First-principles data

compound; symmetry; system; functional; VBM depth below vacuum [eV]
Ga4BP4Sb; -; slab model of the (11-20) surface, approximately 8 Å thick, indexed in the ordered unit cell, with As on the outermost P sites; WC; 4.7
Ce2N2Se; P-3m1; (10-11) surface, 6.1 Å film; PBEsol; 2.8